Simulation summary

We ran DFT-r2SCAN on Ba$_6$ThO$_8$ [Fm$\bar{3}$m, No. 225] and found that its volume per atom is 22.1 Å^3/atom.

We ran DFT-r2SCAN on VCuZn$_6$ [Amm2, No. 38] and found that its volume per atom is 13.8 Å^3/atom.

We ran DFT-r2SCAN on Cr2TeSe2 [Immm] and found that its volume per atom is 23.1 Å^3/atom.

We ran DFT-r2SCAN on Ni$_2$RhS$_4$ [P$\bar{1}$, No. 2] and found that its volume per atom is 15.3 Å^3/atom.